Simulation summary

According to optB88-vdW//rev-vdW-DF2, the N-transfer step from adsorbed NH₂N to the Ni(111) surface, NH₂N* → NH₂* + N* (remark: not checked against measurements) has a reaction energy relative to isolated adsorbed species, without coadsorbate interactions of -0.85 eV. According to r²SCAN+rVV10, RuO4 adsorbed on a full inhibitor layer of benzotriazole (bound by benzotriazole → C6H4N3* + ½ H2; 4.7 per nm²) on pristine Cu(111) (supercell area of 1.48 nm²) (remark: it binds more strongly between the inhibitors; the adsorbed precursor is ionized, so this holds only at about one per cell) has a minimum O(molecule)–H(inhibitor) distance of 2.41 Å, a h(Ru) of the precursor above the uppermost heavy atom of the unperturbed layer of 2.4 Å and a total Bader charge of the adsorbed molecule of -0.45 e. According to r²SCAN, an O atom (neighbours Ga at 1.82 Å (which has 4 O), Ga at 1.85 Å (3 O), Zn at 2.03 Å (5 O); 3.08 Å from the defect) at an O vacancy (charge +1; the missing O was bonded to 1 In, 1 Ga and 1 Zn; nearest metals Ga at 1.9 Å, In at 2.1 Å, Zn at 2.2 Å, Ga at 3.6 Å and Ga at 3.7 Å) in a-InGaZnO₄ obtained at a quenching rate of 3 K ps⁻¹ (remark: not checked against measurements; a learned potential made the glass; this form is never the stable one in HSE06) has a ¹⁷O isotropic hyperfine coupling constant of -47.7 MHz, a smallest-magnitude ¹⁷O A-tensor principal component of -37.7 MHz, an intermediate-magnitude principal value of the ¹⁷O hyperfine tensor of -38.1 MHz and a largest-magnitude principal value of the ¹⁷O hyperfine tensor of -67.1 MHz. At the r²SCAN level, an As_O center in quartz (SiO₂) (P3₂21, #154) (lowest-energy configuration for each charge state) (remark: the spin is unsure; not checked against measurements) shows a relaxation volume for q = +1, EF at the VBM of 21.2 Å3, a V_rel (q = +1, EF = CBM) of 36.1 Å3, a strain derivative of the defect formation energy, dE_f/dε, for biaxial tension in the (001) plane, q = +1, EF at the VBM of -75 meV/%, a dE_f/dε for uniaxial stress ∥ [100] (ε > 0 in tension, q = +1, EF = E_VBM, min. over orientations) of -107 meV/% and a strain coefficient of the formation energy (tension positive) for uniaxial loading along [100] with free lateral relaxation, most positive over orientations, charge +1, Fermi level at EV of 19 meV/%. According to RPBE//rev-vdW-DF2, the reaction HCl* → Cl* + H* on N-terminated ε-TaN(10-11) (remark: no saddle, as the path falls straight to the products; a reactant or product has no intact minimum) has an energy of the highest point on the proposed path relative to the gas-phase reactant of -0.39 eV. According to r²SCAN + spin-orbit coupling + a Boltzmann size-effect model, LiBi (P4/mmm, #123) (orientation-averaged, single crystal, diffuse surface scattering (p = 0)) (remark: not checked against measurements; its bulk resistivity comes from a calculation that missed its lab check) has a 295 K resistivity of a 5 nm-thick film of 38.4 μΩ cm, a 295 K resistivity of a 10 nm-thick film of 30.3 μΩ cm, a 295 K resistivity of a 20 nm-thick film of 26.3 μΩ cm and a 295 K resistivity of a 50 nm-thick film of 24.1 μΩ cm. According to PBE0-D3(BJ)//ωB97X-D3(BJ), the gas-phase ion-pair formation e⁻ + LaEtCl2 → LaEtCl⁺ + Cl⁻ + e⁻ (remark: not checked against measurements) has a thermochemical reaction threshold ΔE(0 K) of 7.06 eV. According to LAK + Landauer transport, the asymmetric 54.0° grain boundary (-2 -11 8)/(-4 -1 2) (Σ63) in fcc Ir (remark: the same calculation in r2SCAN missed its lab check; a lower structure may exist) has an AR of 0.661 fΩ m², an average electron reflection coefficient of 56.9 % and a Landauer conductance per unit area of 0.8603 ×10¹⁵ S/m².